Calculated properties

According to strained cells' levels (r2SCAN, without spin-orbit coupling), AgGa5S8 [P-42m] has a valence-band deformation potential of 2.4 eV.
According to strained cells' levels (r2SCAN, without spin-orbit coupling), SiC4 [Pn-3m] (temperature: 900, bands: hse06, carriers: holes, doping: 19) has a valence-band deformation potential of 2.4 eV.
At the strained cells' levels (r2SCAN, without spin-orbit coupling) level, AgCuB2Se4 [I-4] (temperature: 900, bands: hse06, carriers: holes, doping: 19) shows a valence-band deformation potential of 1.5 eV.
According to strained cells' levels (r2SCAN, without spin-orbit coupling), rock-salt PbTe [Fm-3m] (temperature: 300, bands: hse06, carriers: holes, doping: 19) has a valence-band deformation potential of 2.8 eV.
At the strained cells' levels (r2SCAN, without spin-orbit coupling) level, Ag2ScInTe4 [I-42m] (temperature: 300, bands: hse06, carriers: holes, doping: 19) shows a valence-band deformation potential of 1.3 eV.
According to strained cells' levels (r2SCAN, without spin-orbit coupling), CuAsTeSe [Pnma] (temperature: 600, bands: hse06, carriers: holes, doping: 19) has a valence-band deformation potential of 0.8 eV.
At the strained cells' levels (r2SCAN, without spin-orbit coupling) level, InS [Pbca] (temperature: 600, bands: hse06, carriers: holes, doping: 19) shows a valence-band deformation potential of 1.5 eV.
According to strained cells' levels (r2SCAN, without spin-orbit coupling), AgAuAs2Te2 [P-1] has a valence-band deformation potential of 2.5 eV.
At the strained cells' levels (r2SCAN, without spin-orbit coupling) level, CsCu3O2 [P-3m1] (temperature: 600, bands: hse06, carriers: holes, doping: 19) shows a valence-band deformation potential of 1.0 eV.
At the strained cells' levels (r2SCAN, without spin-orbit coupling) level, KAg3Sn4Si6As12 [R3m] (temperature: 300, bands: hse06, carriers: holes, doping: 19) shows a valence-band deformation potential of 0.7 eV.
According to strained cells' levels (r2SCAN, without spin-orbit coupling), BaGe2As2 [P4_2mc] (temperature: 300, bands: hse06, carriers: holes, doping: 19) has a valence-band deformation potential of 0.4 eV.
At the strained cells' levels (r2SCAN, without spin-orbit coupling) level, LuCuO3 [Pnma] shows a valence-band deformation potential of 1.1 eV.
At the strained cells' levels (r2SCAN, without spin-orbit coupling) level, RbGe3As3 [Pnma] (temperature: 300, bands: hse06, carriers: holes, doping: 19) shows a valence-band deformation potential of 1.6 eV.
According to strained cells' levels (r2SCAN, without spin-orbit coupling), PdGeS [P2_13] (temperature: 600, bands: hse06, carriers: holes, doping: 19) has a valence-band deformation potential of 2.1 eV.
At the strained cells' levels (r2SCAN, without spin-orbit coupling) level, Ra2HgSn [Fm-3m] (temperature: 600, bands: hse06, carriers: holes, doping: 19) shows a valence-band deformation potential of 1.0 eV.